Simulation summary

Q: What does PBEsol give for a Br atom occupying an O lattice site in monoclinic GeSiN2O (space group Cc) (1/6 substitution) (remark: doubtful)?
A: The substitution energy is 4.81 eV.

Task: estimate the r²SCAN+rVV10 result for Ga substituting for Sn in SnSiC2 (space group I-42d) (1 in 8) (remark: doubtful: it includes the strain energy of another functional's geometry).
Answer: substitution energy 0.42 eV

Task: estimate the PBEsol result for a Mo atom occupying a Ti lattice site in tetragonal Ti2Cu (space group I4/mmm) (1/18 substitution).
Answer: substitution energy 0.89 eV

Task: estimate the PBE result for a Pb atom occupying an Al lattice site in rhombohedral ZnAl (space group R-3m) (1/16 substitution).
Answer: substitution energy 1.18 eV

Q: What does LDA give for a Sb atom occupying a Sn lattice site in half-Heusler HfNiSn (space group F-43m) (1/8 substitution)?
A: The substitution energy is -0.03 eV.

Q: What does PET-OMat-S (machine-learned potential) give for Ni substituting for Co in CaCo2As2 (space group I4/mmm) (1 in 10)?
A: The substitution energy is -0.07 eV.

Q: What does revPBE give for a Si atom occupying an As lattice site in rhombohedral Tl3AsS3 (space group R3m) (1/4 substitution) (remark: doubtful: it includes the strain energy of another functional's geometry)?
A: The substitution energy is -0.20 eV.

Task: estimate the LDA result for As substituting for Se in VSe2 (space group P-3m1) (under +1.5% of biaxial strain in the (0001) plane, 1 in 16) (remark: doubtful: it includes the strain energy of another functional's geometry).
Answer: substitution energy 0.98 eV

Task: estimate the PBE+D3(BJ) result for a Bi atom occupying a Se lattice site in a sheet of SiSSe (1/12 substitution) (remark: doubtful: it includes the strain energy of another functional's geometry).
Answer: substitution energy 2.27 eV

Q: What does r2SCAN give for an O atom occupying a C lattice site (site 2 of 6) in monoclinic ordered HfTa1.5Nb0.5C3 (space group Pm) (1/12 substitution)?
A: The substitution energy is -3.08 eV.

Q: What does PBE give for a Cd atom occupying a Bi lattice site (6-fold site) in rhombohedral LaBi2FeO6 (space group R3) (1/6 substitution) (remark: doubtful: it includes the strain energy of another functional's geometry)?
A: The substitution energy is 0.49 eV.

Task: estimate the PBEsol result for an In atom occupying a Cd lattice site in orthorhombic Cd2HgS3 (space group Imm2) (-0.75% biaxial strain in the (001) plane, 1/10 doping).
Answer: substitution energy 0.53 eV

Q: What does PBEsol give for an Al atom occupying a Ga lattice site (site 3 of 3) in monoclinic Sc2InGa3N6 (space group Pm) (1/6 substitution)?
A: The substitution energy is -2.14 eV.

Q: What does PET-MAD-S 1.6 (machine-learned potential) give for a B atom occupying a C lattice site (next to 2 Si and 2 Sn) in monoclinic Sn4Si4C5Ge3 (space group Pm) (1/10 substitution)?
A: The substitution energy is -0.77 eV.

Q: What does PBEsol give for a Si atom occupying a P lattice site in orthorhombic HfPN3 (space group Amm2) (1/6 substitution)?
A: The substitution energy is -0.29 eV.

Task: estimate the r²SCAN+rVV10 result for a Bi atom occupying a Te lattice site in a sheet of MoTe2 (1/24 substitution).
Answer: substitution energy 1.58 eV